Computed values

crystal & case & theory & remark & ΔG⦵ at 25 °C [kJ mol⁻¹] \\
\hline
aqueous conversion of [MnCl(H2O)5]⁺ (octahedral, sextet) to [MnCl(H2O)4]⁺ (trigonal bipyramidal, sextet) & balanced by liquid water & ωB97M-V/SMD//B3LYP-D4 with no outer waters & not checked against measurements & 10.9 \\
aqueous conversion of [YF4(H2O)3]⁻ (distorted capped trigonal prismatic, singlet) to [YF4(H2O)]⁻ (trigonal bipyramidal, singlet) & balanced by liquid water & ωB97M-V/SMD//B3LYP-D4 with no outer waters & not checked against measurements & -6.2 \\
the aqueous conversion of [Ni(C2H8N2)2(H2O)2]²⁺ (octahedral, triplet, ligand bound by 4 amine N) to [Ni(C2H8N2)2]²⁺ (square planar, singlet, ligand bound by 4 amine N) & balanced by liquid water; ligand, in any protonation state: ethylenediamine & PBE0-D3(BJ)/SMD//B3LYP-D4 with no outer waters & not checked against measurements & 31.1 \\
aqueous conversion of [MoO2(C2H4NO2)(C2H5NO2)(OH)] (distorted octahedral, singlet, ligand bound by 1 amine N and 2 carboxyl O, protonated at amine N) to [MoO2(C2H5NO2)2(OH)2] (octahedral, singlet, ligand bound by 2 carboxyl O, protonated at amine N ×2) & balanced by liquid water; ligand, in any protonation state: glycinate & LC-ωPBE-D3(BJ)/SMD//B3LYP-D4 with no outer waters & not checked against measurements & 39.8 \\